First-principles data

formula	space group	functional	remark	ΔH_mix relative to Ga6P2As3Sb (Cm) and Al6P2As3Sb (Cm) [meV atom⁻¹]
monoclinic Al3Ga3P2As3Sb	No. 8	vdW-DF-cx	doubtful: it includes the strain energy of another functional's geometry	-0.234